## orthorhombic TiSi₂ [Cmcm, No. 63], Zr diffusing by the vacancy mechanism, on Ti's site, paired with a vacancy of Ti, axes a < c < b
optB86b-vdW on r2SCAN geometries results
remark: not checked against measurements
impurity–vacancy binding energy (positive if attractive): 0.05 eV

## TaSi2 [P6222], Zr migration by the vacancy mechanism, on Ta's site, paired with a vacancy of Ta
PBEsol on r2SCAN geometries results
remark: not checked against measurements
impurity–vacancy binding energy (positive if attractive): 0.11 eV

## tetragonal Al₂Cu [I4/mcm, No. 140], K diffusing by the vacancy mechanism, on Al's site, paired with a vacancy of Al
optB86b-vdW on r2SCAN geometries results
remark: not checked against measurements
impurity–vacancy binding energy (positive if attractive): 1.39 eV

## cubic AlSc [Pm3̄m, No. 221], Na diffusing by the vacancy mechanism, on Sc's site, paired with a vacancy of Sc
RPBE on r2SCAN geometries results
remark: not checked against measurements
impurity–vacancy binding energy (positive if attractive): 0.03 eV

## hexagonal Ti₅Si₃ [P6₃/mcm, No. 193], Os diffusing by the vacancy mechanism, on Ti's site, paired with a vacancy of Ti
r2SCAN meta-GGA results
remark: not checked against measurements
impurity–vacancy binding energy (positive if attractive): 0.10 eV

## hexagonal Pd₂Si [P6̄2m, No. 189], W diffusing by the vacancy mechanism, on Pd's site, paired with a vacancy of Pd
PBEsol on r2SCAN geometries results
remark: not checked against measurements
impurity–vacancy binding energy (positive if attractive): 0.20 eV

## cubic TiRu [Pm3̄m, No. 221], Mg diffusing by the vacancy mechanism, on Ru's site, paired with a vacancy of Ru
RPBE on r2SCAN geometries results
remark: not checked against measurements
impurity–vacancy binding energy (positive if attractive): 0.06 eV

## orthorhombic RhSi [Pnma, No. 62], Be diffusing by the vacancy mechanism, on Si's site, paired with a vacancy of Si, axes b < a < c
RPBE on r2SCAN geometries results
remark: not checked against measurements
impurity–vacancy binding energy (positive if attractive): 0.06 eV